DFT results

Calculations on an inhibitor layer of methanesulfonic acid (bound by MeSO3H + OH* → CH3SO3* + H2O) on amorphous Al₂O₃ with 7.2×10¹⁴ OH/cm² (1.11 nm² periodic slab model) with rev-vdW-DF2//r²SCAN+rVV10 (remark: r2SCAN+rVV10 missed its lab check on layers' densities and losses; one patch of a glass that a learned potential made; the slab has a lower form) yield a saturation packing density, limited by available sites or by a loss of over 1.0 eV in energy gain relative to the first molecule of 3.6 molecules per nm². With HSE06-D3(BJ)//r²SCAN+rVV10, we obtain for an inhibitor layer of aniline (bound by aniline → C6H6N* + H*, opening a bond of the surface) on amorphous Si₃N₄ with F and NH surface densities of 4.3 and 4.3 nm⁻², respectively (1.16 nm² periodic slab model) (remark: r2SCAN+rVV10 missed its lab check on layers' densities and losses; one patch of a glass that a learned potential made; the slab has a lower form; this layer may not form) a saturation packing density, limited by available sites or by a loss of over 0.8 eV in energy gain relative to the first molecule of 3.4 molecules per nm². With r²SCAN+rVV10, we obtain for an inhibitor layer of butanethiol (bound by BuSH → C4H9S* + ½ H2) on bare (110) face of copper (1.08 nm² periodic slab model) (remark: this method missed its lab check on layers' densities and losses) a saturation packing density, limited by available sites or by a loss of over 1.4 eV in energy gain relative to the first molecule of 5.6 molecules per nm². Calculations on an inhibitor layer of pyrrole (bound by pyrrole → C4H4N* + ½ H2) on bare (110) face of tungsten (1.48 nm² periodic slab model) with RPBE//r²SCAN+rVV10 (remark: r2SCAN+rVV10 missed its lab check on layers' densities and losses; the full layer is unfavourable at 200 °C and 100 Pa) yield a saturation packing density, limited by available sites or by a loss of over 2.0 eV in energy gain relative to the first molecule of 4.7 molecules per nm². Calculations on an inhibitor layer of methanesulfonic acid (bound by MeSO3H → CH3SO3* + ½ H2) on bare Mo(110) (1.54 nm² cell) with rev-vdW-DF2//r²SCAN+rVV10 (remark: r2SCAN+rVV10 missed its lab check on layers' densities and losses) yield a saturation packing density, limited by available sites or by a loss of over 2.0 eV in energy gain relative to the first molecule of 5.9 molecules per nm². With HSE06-D3(BJ)//r²SCAN+rVV10, we obtain for an inhibitor layer of (dimethylamino)dimethyl(octyl)silane (bound by SiMe2(nOct)(NMe2) + H* → SiC10H23* + C2H7N) on methylated a-SiO₂ slab modeling SiOCH, bearing 2.8 Si-CH₃ groups and 1.4 OH groups per nm² (1.45 nm² periodic slab model) (remark: r2SCAN+rVV10 missed its lab check on layers' densities and losses; one more molecule would fit; one patch of a glass that a learned potential made; the slab may have a lower form) a saturation packing density, limited by available sites or by a loss of over 0.6 eV in energy gain relative to the first molecule of 0.7 molecules per nm². Calculations on an inhibitor layer of 1-octanethiol (bound by OctSH → C8H17S* + ½ H2) on bare (0001) face of ruthenium (1.57 nm² periodic slab model) with optB88-vdW//r²SCAN+rVV10 (remark: r2SCAN+rVV10 missed its lab check on layers' densities and losses) yield a saturation packing density, limited by available sites or by a loss of over 2.0 eV in energy gain relative to the first molecule of 5.7 molecules per nm². Calculations on an inhibitor layer of acetic acid (bound by AcOH + OH* → C2H3O2* + H2O) on amorphous TiO₂ with 4.1×10¹⁴ OH/cm² (1.46 nm² periodic slab model) with ωB97M-V//r²SCAN+rVV10 (remark: r2SCAN+rVV10 missed its lab check on layers' densities and losses; one patch of a glass that a learned potential made) yield a saturation packing density, limited by available sites or by a loss of over 1.0 eV in energy gain relative to the first molecule of 4.1 molecules per nm². Calculations on an inhibitor layer of ethanethiol (bound by EtSH + OH* → C2H5S* + H2O) on amorphous HfO₂ with 6.7×10¹⁴ OH/cm² (1.19 nm² periodic slab model) with rev-vdW-DF2//r²SCAN+rVV10 (remark: r2SCAN+rVV10 missed its lab check on layers' densities and losses; one patch of a glass that a learned potential made) yield a saturation packing density, limited by available sites or by a loss of over 0.5 eV in energy gain relative to the first molecule of 3.3 molecules per nm². With r²SCAN+rVV10, we obtain for an inhibitor layer of bis(dimethylamino)dimethylsilane (bound by SiMe2(NMe2)2 + 2 H* → SiC4H13N* + C2H7N) on W native oxide, modeled as a-WO₃ with 4.1 OH/nm² (1.46 nm² periodic slab model) (remark: this method missed its lab check on layers' densities and losses; one patch of a glass that a learned potential made; the first product reacted further) a saturation packing density, limited by available sites or by a loss of over 1.1 eV in energy gain relative to the first molecule of 2.0 molecules per nm². With optB88-vdW//r²SCAN+rVV10, we obtain for an inhibitor layer of bis(dimethylamino)dimethylsilane (bound by SiMe2(NMe2)2 → SiC4H12N* + C2H6N*) on bare TiN(100) slab (1.78 nm² periodic slab model) (remark: r2SCAN+rVV10 missed its lab check on layers' densities and losses) a saturation packing density, limited by available sites or by a loss of over 0.5 eV in energy gain relative to the first molecule of 1.1 molecules per nm². With optB88-vdW//r²SCAN+rVV10, we obtain for an inhibitor layer of butanethiol (bound by BuSH → C4H9S* + ½ H2) on bare (0001) face of cobalt (1.47 nm² periodic slab model) (remark: r2SCAN+rVV10 missed its lab check on layers' densities and losses) a saturation packing density, limited by available sites or by a loss of over 1.5 eV in energy gain relative to the first molecule of 6.1 molecules per nm². With HSE06-D3(BJ)//r²SCAN+rVV10, we obtain for an inhibitor layer of acetic acid (bound by AcOH + OH* → C2H3O2* + H2O) on amorphous MoO3 with 4.1 OH per nm² (a model of molybdenum's native oxide) (1.46 nm² cell) (remark: r2SCAN+rVV10 missed its lab check on layers' densities and losses; one patch of a glass that a learned potential made; the full layer is unfavourable at 200 °C and 100 Pa) a saturation packing density, limited by available sites or by a loss of over 0.6 eV in energy gain relative to the first molecule of 3.4 molecules per nm².